Hf₅Co₂Au (space group I4/mcm), substitutional Cu on the Au site, sublattice concentration 1/4
functional: vdW-DF-cx
remark: doubtful: it includes the strain energy of another functional's geometry
substitution energy: 1.03 eV

Hg₂Zn₃S₄Se (space group I4̄m2)
functional: r2SCAN
formation energy: -0.64 eV per atom

Zn₃CoTe₄O₁₂ (space group P1̄)
functional: MACE-MPA-0 (machine-learned potential)
shear modulus (Hill average): 35.70 GPa
Young's modulus (Hill average): 95.20 GPa
highest zone-centre vibration of the computed cell: 651.5 cm⁻¹
energy of mixing from CoTeO3 and ZnTeO3 in the Pnma structure: 2.696 meV/atom
Poisson's ratio (Hill average): 0.333
longitudinal speed of sound in a polycrystal: 4.767 km/s

YFe2GeP (space group I4mm), (100) surface, 7.7 Å film
functional: r2SCAN
remark: doubtful
surface energy: 1.63 J/m²

Ba₄Zn₃F₁₄ (space group P6̄2m)
functional: LDA
remark: doubtful: it includes the strain energy of another functional's geometry
formation energy: -3.53 eV per atom

Ru3Rh (space group P-6m2)
functional: PBEsol
density of states within about 0.4 eV of the Fermi level: 0.923 states/eV per atom
shear modulus (Hill average): 189.2 GPa
Young's modulus (Hill average): 477.5 GPa
elastic constant C11: 597.9 GPa
elastic constant C12: 198.0 GPa
elastic constant C13: 190.4 GPa

α-cristobalite SiO₂, (101) face, film 8.2 angstroms in thickness
functional: HSE06
surface energy: 1.16 J/m²
lab value: SiO2 (amorphous): mean surface energy = 0.27 J/m² (surface enthalpy)

Al2BAs3, (010) film, about 11 Å thick (on the ordered crystal's own axes)
functional: r2SCAN+D3(BJ)
ionization energy: 4.84 eV